Simulation summary

Within r2SCAN ΔSCF on r2SCAN+rVV10 geometries, a surface Ru atom (bonded to 6 Al and 4 Ru, and to Cl and Ga of the adsorbate; 0.2 Å above the adsorbate-free surface's top heavy atom) beside reacted GaCl3 (split into ClGa (on Ru) and 2 × Cl (on Al and Ru)) on pristine RuAl(110) (1.00 nm⁻² coverage) (remark: its lab check passed, but had no case like this; other products may be lower) is found to have a core-level Ru 3d5/2 binding-energy shift (relative to the substrate's own line) of 0.14 eV, an initial-state part of the Ru 3d5/2 shift (relative to the substrate's own line) of 0.18 eV and a final-state (screening) part of the Ru 3d5/2 shift (relative to the substrate's own line) of -0.04 eV.